Calculated properties

crystal & space group & system & theory & remark & result \\
\hline
V$_{5}$ZrC$_{6}$ & P4/mmm, #123 & at the lattice parameters of ZrTi$_{5}$C$_{6}$ & PBEsol & - & average nearest-neighbor distance 2.082 Å; ⟨d$_{NN}$⟩ (V site, 6-fold coordination) 2.172 Å \\
Pt3Au5 & R-3m & - & r2SCAN & doubtful: two programs disagree under PBEsol & average nearest-neighbor distance 2.838 Å; c lattice constant 14.28 Å \\
alpha-PbO2-type GeO$_{2}$ & - & +5.4% shear, axes [001] and [010] & HSE06 & - & average nearest-neighbor distance 1.851 Å; smallest first-neighbour distance of germanium 1.837 Å; longest Ge bond length in the first coordination shell 1.980 Å \\
TaZrC & P3m1 & on the lattice of HfZrC & r2SCAN & - & average nearest-neighbor distance 2.277 Å; ⟨d$_{NN}$⟩ (Ta site, 3-fold coordination) 2.229 Å \\
NaYSeTe & I212121 & +1.6% biaxial strain in the (001) plane, other dimensions held & r2SCAN & - & average nearest-neighbor distance 2.857 Å; smallest first-neighbour distance of tellurium 2.980 Å; longest Te bond length in the first coordination shell 3.198 Å \\
VPb2I6 & C2/m & on the lattice of VSn2I6 & r2SCAN+rVV10 & - & average nearest-neighbor distance 3.018 Å; ⟨d$_{NN}$⟩ (Pb site, 6-fold coordination) 3.196 Å \\
Zn$_{2}$AuBa & R$\bar{3}$m, #166 & at the lattice parameters of BaPdZn$_{2}$ & r2SCAN & - & average nearest-neighbor distance 2.783 Å; ⟨d$_{NN}$⟩ (Au site, 6-fold coordination) 2.598 Å \\
L12 Pd$_{3}$Fe & - & (110) plane strained biaxially by +4.5%, remaining dimensions unchanged & r2SCAN & - & average nearest-neighbor distance 2.730 Å; smallest first-neighbour distance of palladium 2.730 Å; longest Pd bond length in the first coordination shell 2.852 Å \\
Ni$_{2}$TaAs$_{2}$ & P$\bar{3}$m1, #164 & at the lattice parameters of HfNi$_{2}$As$_{2}$ & r2SCAN & - & average nearest-neighbor distance 2.378 Å; ⟨d$_{NN}$⟩ (Ta site, 12-fold coordination) 2.830 Å \\
Ca$_{2}$SbBr & R$\bar{3}$m, #166 & at the lattice parameters of Sr$_{2}$SbBr & r2SCAN & - & average nearest-neighbor distance 3.263 Å; ⟨d$_{NN}$⟩ (Ca site, 6-fold coordination) 3.348 Å \\
Mo$_{4}$NbZr & P$\bar{3}$m1, #164 & at the lattice parameters of WNbMo$_{4}$ & r2SCAN & - & average nearest-neighbor distance 2.724 Å; ⟨d$_{NN}$⟩ (Zr site, 8-fold coordination) 2.761 Å \\
WMoAl2 & Pm & on the lattice of WMoNi2 & r2SCAN & - & average nearest-neighbor distance 2.527 Å; ⟨d$_{NN}$⟩ (Al site, 11-fold coordination) 2.625 Å \\